Calculated properties

According to r²SCAN + spin-orbit coupling, GeS in Imm2 has a valence spin splitting of 0.00 meV and a conduction spin splitting of 0.00 meV.

At the r²SCAN + spin-orbit coupling level, Bi2Au3K3 in R-3m shows a valence spin splitting of 0.00 meV, a valence spin splitting coefficient α of 0.00 eV Å, a conduction spin splitting of 0.00 meV and a conduction spin splitting coefficient α of 0.00 eV Å.